Calculated properties

Formula, Theory, Remark, Calculated gap with tail states [eV]
amorphous Ga-Sn-O (Ga:Sn = 1:1), HISS, a learned potential made the glass; larger cells give narrower gaps, 3.63